{"compound": "GaAl7N8", "space_group": "Cm", "system": "Cd on Ga's site, an ordered alloy", "method": "HSE", "remark": "a lower state may be missing; a further charge may be stable; not checked against measurements", "highest stable charge [e]": 1, "lowest stable charge [e]": -1}
{"compound": "single Cu adatom at a B-type step on Cu(111) with 50% Sn in the edge row, at every other site", "method": "transition-state theory on r2SCAN+rVV10", "remark": "this method missed its lab check on barriers; the adatom is metastable, as it's lower once it enters or rearranges the surface; the added element's arrangement is assumed; only a scale, as the barrier is under 3 kT", "rate per path of hopping on the terrace (25 °C) [s⁻¹]": 1e+11, "rate per path of hopping on the terrace (100 °C) [s⁻¹]": 1.8e+11, "rate per path of hopping on the terrace (250 °C) [s⁻¹]": 3.7e+11, "rate per path of hopping on the terrace (400 °C) [s⁻¹]": 5.4e+11}